{"compound": "SiO2/strained-Si0.5Ge0.5(001) (in-plane lattice constant of Si)", "system": "O atom (bonded to 2 Si at 1.61 to 1.67 Å with an angle of 131°; 3.1 Å from the defect's centre; 1.5 Å into the amorphous SiO2 from the interface) at a Si dangling bond (backed by two Si and one Ge, a centre of the Pb family) (charge -1; 0.7 Å into the Si0.5Ge0.5 from the interface) in a stack", "method": "HSE06 hybrid DFT", "remark": "one small model of the interface; the alloy is an ordered stand-in", "IAO-derived net atomic charge q(O) in the ground state [e]": -0.92}
{"compound": "Al2O3-on-Al0.25Ga0.75N heterostructure with (0001) substrate orientation", "system": "O atom (bonded to 2 Al at 1.77 Å and 1 Ga at 2.01 Å; 2.3 Å from the defect's centre; 0.9 Å into the amorphous Al2O3 from the interface at the Ga face (0001) of Al0.25Ga0.75N) at interstitial H (charge -1; 0.3 Å into the amorphous Al2O3 from the interface at the Ga face (0001) of Al0.25Ga0.75N) in a stack", "method": "HSE06 hybrid DFT", "remark": "one small model of the interface; the glass has partly ordered", "IAO-derived net atomic charge q(O) in the ground state [e]": -0.89}
{"compound": "monoclinic HfO2(001) on amorphous SiO2", "system": "O atom (bonded to 4 Hf at 2.08 to 2.29 Å; 2.5 Å from the defect's centre; 2.5 Å into the monoclinic HfO2 from the interface) at an O vacancy (charge 0; 3.4 Å into the monoclinic HfO2 from the interface) in a stack", "method": "HSE06 hybrid DFT", "remark": "one small model of the interface", "IAO-derived net atomic charge q(O) in the ground state [e]": -0.76}
{"compound": "bilayer model 2 of a-SiO2 on top of a-InGaZnO4", "system": "O atom (bonded to 2 Si at 1.61 to 1.62 Å with an angle of 142°; 2.9 Å from the defect's centre; 2.4 Å into the amorphous SiO2 from the interface) at an O vacancy with added Cl (charge +1; 0.4 Å into the amorphous SiO2 from the interface) in a stack", "method": "HSE06 hybrid DFT", "remark": "one small model of the interface; includes a wider rearrangement of the stack", "IAO-derived net atomic charge q(O) in the ground state [e]": -0.92}
{"compound": "all-amorphous HfO2-on-In3GaZn2O8 stack", "system": "O atom (bonded to 2 In at 2.15 to 2.17 Å and 2 Hf at 2.22 to 2.33 Å; 4.5 Å from the defect's centre; 0.8 Å into the amorphous In3GaZn2O8 from the interface) at an O vacancy (charge +2; 0.1 Å into the amorphous HfO2 from the interface) in a stack", "method": "HSE06 hybrid DFT", "remark": "one small model of the interface; includes a wider rearrangement of the stack; atoms move off their sites", "IAO-derived net atomic charge q(O) in the ground state [e]": -0.84}
{"compound": "all-amorphous Al2O3-on-InGaZnO4 stack", "system": "added O atom (bonded to 1 O at 1.49 Å and 2 Al at 1.87 to 1.98 Å; 2.3 Å into the amorphous Al2O3 from the interface) at interstitial O (charge 0; 2.3 Å into the amorphous Al2O3 from the interface) in a stack", "method": "HSE06 hybrid DFT", "remark": "one small model of the interface; includes a wider rearrangement of the stack; atoms move off their sites", "IAO-derived net atomic charge q(O) in the ground state [e]": -0.45}